Calculated properties

Compound & Space group & System & Theory & Remark & Result \\
\hline
amorphous Si$_{3}$N$_{4}$ with 4.3 NH$_{2}$/nm² and 4.3 NH/nm² & - & band of the rock of CH3 bonded to Si (mixed with the antisymmetric Si-N stretch of N bonded to three Si; skeletal bend at Si bonded to three C and N; the 2nd highest in wavenumber of 4 such; one mode per cell) at the reacting site after the step N-H* + SiMe3(NMe2) → N-SiMe3* + HNMe2, 1.2 nm² surface cell & r2SCAN+rVV10 & one small patch, and a learned potential made the glass; the product may have lower forms & weight of the assigned motion in the band 34 % \\
a-InZnO (In:Zn = 5:1) & - & O atom (bonded to 4 In; 3.03 Å from the defect) at an O vacancy holding one H (charge +1; as H on metal; the missing O was bonded to 2 In and 1 Zn; nearest metals Zn at 1.9 Å, In at 2.2 Å, In at 2.5 Å, Zn at 3.2 Å and In at 3.2 Å) & LAK on r2SCAN geometries & such values missed their lab check; a learned potential made the glass; the sign means little, as η is near 1 & ¹⁷O quadrupolar coupling constant C_Q 1.96 MHz \\
short-circuited capacitor of tetragonal P4mm BaTiO$_{3}$ (001) between a SrO-terminated SrRuO$_{3}$(001) bottom electrode and an Ag(001) top electrode & - & film 17 cation planes thick, TiO$_{2}$-terminated, cubic perovskite SrRuO$_{3}$ and fcc Ag both strained to fit the film, abrupt interfaces and a single domain, polarized downward, reached by spontaneous polarization reversal from up & r2SCAN+rVV10 & not checked against measurements; carriers spilled into the film in r2SCAN+rVV10, so barriers and fields reflect a pinned band edge, not the interface & zero-field P$_{⊥}$ of the film-center structure 35.6 μC cm⁻² \\
ruthenium aluminide (RuAl) & Pm$\bar{3}$m & N-O interstitial pair, CsCl structure, 108-atom host supercell & r2SCAN & not checked against measurements; the interaction reaches far, so further shells and periodic images may matter & binding energy of the lowest-energy configuration found (positive = attractive) -0.086 eV \\
bismuth telluride (Bi$_{2}$Te$_{3}$) & R$\bar{3}$m & (0001) cleavage, tetradymite structure, cleaved between atomic planes 2.97 Å apart, Te-terminated on both sides & r2SCAN+rVV10 & on a k-mesh that may miss the band edges & computed E$_{g}$ with the two halves rigidly pulled apart by 0.15 Å 0.72 eV; computed E$_{g}$ with the two halves rigidly pulled apart by 0.3 Å 0.76 eV; computed E$_{g}$ with the two halves rigidly pulled apart by 0.45 Å 0.78 eV; computed E$_{g}$ with the two halves rigidly pulled apart by 0.6 Å 0.79 eV; computed E$_{g}$ with the two halves rigidly pulled apart by 0.8 Å 0.80 eV; computed E$_{g}$ with the two halves rigidly pulled apart by 0.88 Å 0.81 eV \\
ordered In$_{0.25}$Al$_{0.75}$As & P$\bar{4}$3m & zinc incorporated on the aluminum sublattice, alloy with ordered site occupancies & r2SCAN & - & QTAIM charge of the Zn atom with the defect in the 0 charge state 0.60 e; QTAIM charge of the Zn atom with the defect in the -1 charge state 0.60 e \\
quartz (silica) & P3$_{2}$21 & technetium incorporated on the silicon sublattice, q = +1, S = 1, approximate C2 symmetry & HSE06 & - & integrated spin density summed over all O sites 0.59 electrons; integrated spin density summed over all Si sites 0.03 electrons; integrated spin density summed over all Tc sites 1.38 electrons \\
gaseous CrMe & - & name: methylchromium & G0W0@ωB97X-D3(BJ)//ωB97X-D3(BJ) & not checked against measurements & E$_{B}$ of occupied level 1 (numbered from the HOMO, degenerate levels grouped) 7.3 eV; E$_{B}$ of occupied level 2 (numbered from the HOMO, degenerate levels grouped) 8.3 eV; E$_{B}$ of occupied level 3 (numbered from the HOMO, degenerate levels grouped) 8.8 eV; E$_{B}$ of occupied level 4 (numbered from the HOMO, degenerate levels grouped) 9.2 eV; E$_{B}$ of occupied level 5 (numbered from the HOMO, degenerate levels grouped) 12.9 eV; E$_{B}$ of occupied level 6 (numbered from the HOMO, degenerate levels grouped) 20.7 eV \\
amorphous Ti$_{36}$Si$_{24}$O$_{40}$ (a-Ti$_{36}$Si$_{24}$O$_{40}$) & - & melt-quench model, fixed atomic positions & r2SCAN + Kubo-Greenwood on PBEsol geometries & this method missed its lab check on glasses; the true value may be far higher, owing to localization; glasses richer in Si come out far too low; its elements have begun to separate, so it may depend on the cell's size; a learned potential made the glass & residual electrical resistivity ρ$_{res}$ 386 μΩ cm \\
a-InGaO (In:Ga = 3:1) & - & H atom (neighbours In at 1.70 Å (which has 4 O), In at 2.03 Å (4 O); nearest O at 2.30 and 2.52 Å) at an O vacancy with one H 2.3 Å away (charge -1; as H on metal; the missing O was bonded to 4 In; the metals nearest to the vacant site are Ga at 1.6 Å, In at 2.2 Å, In at 2.3 Å, In at 2.6 Å and In at 3.7 Å) & LAK on r2SCAN geometries & such values missed their lab check, which had only other elements; a learned potential made the glass; it may ionize in a larger cell; metals trap two of the electrons, and in HSE06 such forms are almost never as stable as charge +1 & ²H QCC (C_Q) 0.087 MHz; quadrupolar asymmetry parameter η$_{Q}$ 0.14 \\
a-GaZnO (Ga:Zn = 1:2) & - & O atom (neighbours Zn at 1.85 Å (which has 4 O), Zn at 1.88 Å (4 O), Zn at 1.89 Å (4 O)), defect-free, melt-quenched sample 7, broadened by 1 eV, energy scale aligned to the experimental peak of ZnO & LAK with a full core hole on r2SCAN geometries & such values missed their lab check; a learned potential made the glass & O K-edge XANES onset energy at σ = 0.25 Mb 531.38 eV; centre of gravity of the oxygen K-edge X-ray absorption spectrum over 528–548 eV 538.73 eV; oxygen K-edge absorption peak energy (1st of 4 peaks) 534.3 eV; hν at the 2nd of 4 O K-edge absorption maxima 537.5 eV; energy of the 3rd of 4 peaks in the O K-edge XAS spectrum 541.1 eV; O K-edge XAS peak position (4th of 4 peaks) 545.7 eV \\
β-Ga2O3 & C2/m & Na on Ga's site, on the Ga site with 6 O neighbours at a mean 2.00 Å, net spin 0 μB at charge 0 and 1 μB at charge -1 & HISS & - & generalized coordinate change ΔQ, charge states 0/-1 5.86 amu^½ Å; largest single-atom relaxation between charge states 0 and -1 0.81 angstrom \\
A-lanthana & - & aluminum incorporated on the lanthanum sublattice paired with an oxygen self-interstitial, charge +1, spin 1/2, about C1 symmetry, nucleus: O with 1 O at 1.34 Å and 3 La at 2.57 to 3.18 Å, part of the defect and with the most spin & HSE06 & - & ¹⁷O isotropic hyperfine coupling constant -49.7 MHz; anisotropic ¹⁷O hyperfine coupling constant b (A∥ = a + 2b) -99.8 MHz; ¹⁷O quadrupolar coupling constant C$_{Q}$ 16.0 MHz; electric field gradient asymmetry parameter 0.75; spin-up minus spin-down electron count in the atom's Voronoi cell 0.555 electrons; atomic s spin population ρ$_{s}$ (PAW sphere) 0.010 electrons \\
transition state for gas-phase ligand exchange between MoOF$_{4}$ and SiCl$_{4}$ to give MoOClF$_{3}$ and SiCl$_{3}$F & - & singlet-state reaction & ωB97X-D3(BJ) & - & Mo···F separation in the bond undergoing cleavage 2.01 angstrom; Mayer bond index of the breaking Mo···F bond 0.48; Si···Cl separation in the bond undergoing cleavage 2.14 angstrom; Mayer bond index of the breaking Si···Cl bond 0.87; length of the developing molybdenum–chlorine bond 2.60 angstrom; MBO of the forming Mo–Cl bond 0.52 \\
layered hexagonal (held flat) GaN with Be on 8.33% of the cation sites and Si on 8.33% of the cation sites & - & stress-free, one quasi-random Ga40Be4Si4N48 cell & r2SCAN & not checked against measurements & lattice parameter a 3.236 angstrom; lattice constant c 4.747 angstrom \\
[Y(C$_{2}$H$_{5}$O$_{7}$P$_{2}$)(H$_{2}$O)$_{6}$](aq) ⇌ [Y(C$_{2}$H$_{4}$O$_{7}$P$_{2}$)(H$_{2}$O)$_{4}$]⁻(aq) + 2 H$_{2}$O + H⁺(aq) & - & ligand, in any protonation state: 1-hydroxyethane-1,1-diphosphonate & PBE0-D3(BJ)/SMD//B3LYP-D4 with no outer waters and a literature proton hydration energy & the same calculation in ωB97M-V/SMD missed its lab check; the method's mean absolute error on like measurements is 4.1 log units & pKa (25 °C) 7.8 \\